C14 Laves phase TiFe2(10-10) surface [P63/mmc], 7.9 Å thick layer by MACE-MPA-0 (machine-learned potential) -> surface energy 2.6 J/m²